First-principles data

## thortveitite-type Mg2As2O7, ε_[010] = -1%, uniaxial
DFT (r2SCAN) results
longest O–X distance (X = first-shell neighbor): 1.714 angstrom
⟨ε⊥⟩: 0.316 %

## Lu2IrCo [P4/mmm, no. 123]
DFT (LDA) results
average volume per atom: 16.9 Å3/atom